{"compound": "Bi4 La16 Sb11 Si1", "space_group": "I-42m, #121", "method": "r2SCAN+rVV10", "electronic density of states near the Fermi level (within about 0.4 eV) [states/eV per atom]": 0.319}
{"compound": "Cu2 Mo1 Ni1(1 1 0) surface", "space_group": "P4mm, #99", "system": "9.1 Å thin film", "method": "HSE12s", "calculated energy band gap [eV]": 0.0}
{"compound": "Nb2Zn3Ga", "space_group": "R-3m", "system": "Hf substituting for Nb, 1 in 8", "method": "PET-OMat-S (machine-learned potential)", "substitution energy [eV]": -0.3}
{"compound": "ZrPd2Si2", "space_group": "Cmc21", "system": "(010) surface, 11.2 Å film", "method": "PBEsol", "electronic density of states near the Fermi level (within about 0.2 eV) [states/eV per atom]": 0.506}
{"compound": "Au1 Nb3(1 1 0) surface", "space_group": "P4/mmm, #123", "system": "9.5 Å thin film", "method": "HSE06", "remark": "doubtful", "electronic density of states near the Fermi level (within about 0.2 eV) [states/eV per atom]": 0.771}
{"compound": "Hf1 N2 Ti1(0 0 1) surface", "space_group": "I4_1/amd, #141", "system": "4.4 Å thin film", "method": "HLE17", "remark": "doubtful: the run may have ended in a false, metastable or unconverged electronic or spin state", "electronic density of states near the Fermi level (within about 0.2 eV) [states/eV per atom]": 0.503}
{"compound": "Co1 Ti1(0 0 1) surface", "space_group": "Cmcm, #63", "system": "6.0 Å thin film", "method": "HSE06", "workfunction [eV]": 4.3}
{"compound": "Pd2 Se6 Te1(11-20) surface", "space_group": "P-31m, #162", "system": "6.7 Å thin film", "method": "r2SCAN", "EA [eV]": 4.9}
{"compound": "Bi1 Pt1 Se1(0 0 1) surface", "space_group": "P2_13, #198", "system": "12.9 Å thin film", "method": "MS-PBEl", "workfunction [eV]": 4.4}
{"compound": "GaAl4PAs4", "space_group": "Imm2", "system": "(100) surface, 8.0 Å film", "method": "PBEsol", "surface energy γ [J/m2]": 0.8}
{"compound": "Mo3 Nb1 S4 Se4", "space_group": "Cm, #8", "system": "free-standing 2D crystal, layer count 1", "method": "LDA", "remark": "doubtful: it includes the strain energy of another functional's geometry", "ΔEf [eV per atom]": -0.9}
{"compound": "Br6 K1 Rb1 Re1", "space_group": "F-43m, #216", "method": "r2SCAN+SOC", "remark": "not the ground state", "magnetic moment [μB/atom]": 0.3}
{"compound": "Bi1 Sb2 Sc4", "space_group": "I-42d, #122", "method": "r2SCAN", "electronic density of states near the Fermi level (within about 0.4 eV) [states/eV per atom]": 0.961}
{"compound": "CsReF8", "space_group": "P4/nmm", "system": "Rb substituting for Cs, 1 in 4", "method": "PET-OMat-S (machine-learned potential)", "substitution energy [eV]": 0.2}
{"compound": "Ba1 S1 Se1", "space_group": "Cmcm, #63", "system": "neutral vacancy on the Se sublattice, 30-atom supercell, referenced to the pure elements", "method": "rVV10", "defect formation enthalpy ΔHf [eV]": 0.2}
{"compound": "Rh2O3(II)-type Al2O3", "system": "Te-for-Al substitution, with 6.25% tellurium", "method": "mBJ", "net spin magnetization integrated over the cell [μ_B]": 1, "maximum site-projected spin moment [μ_B]": 0.479}
{"compound": "Ca1 Ga3 Rh1", "space_group": "I4mm, #107", "system": "Li-for-Ga substitution (8-fold site), 1-in-15 replacement", "method": "r2SCAN+SOC", "electronic density of states near the Fermi level (within about 0.4 eV) [states/eV per atom]": 0.463}
{"compound": "A15 V3Pd", "system": "Si-for-Pd substitution, with 12.5% silicon", "method": "r2SCAN", "unit cell dimension a [Å]": 4.767, "mean distance between the dopant and its 12 nearest neighbours [Å]": 2.589, "atomic volume change ΔΩ/Ω0 [%]": -0.864}
{"compound": "TaRu2In", "space_group": "P4/mmm", "system": "Tl substituting for In, 1 in 8", "method": "PBEsol", "substitution energy [eV]": 1.1}
{"compound": "MoNiB2", "space_group": "P21/m", "system": "(010) surface, 4.5 Å film", "method": "r2SCAN", "mean distance to the closest neighbouring atom [Å]": 1.948, "film thickness measured between the outermost atomic centers [Å]": 3.234, "minimum atomic pair distance r_min [Å]": 1.691}
{"compound": "CrMo3Fe2", "space_group": "Amm2", "method": "MACE-MPA-0 (machine-learned potential)", "ΔEf [eV per atom]": 0.1}
{"compound": "Co1 Ir1(11-20) surface", "space_group": "P-6m2, #187", "system": "6.6 Å thin film", "method": "HISS", "calculated energy band gap [eV]": 0.0}
{"compound": "Ba1 Ca1 Ir2 O8", "space_group": "C2, #5", "method": "PBEsol", "volume per atom [Å^3/atom]": 15}
{"compound": "Mg2 O1 S1", "space_group": "I-42d, #122", "method": "r2SCAN", "volume per atom [Å^3/atom]": 16}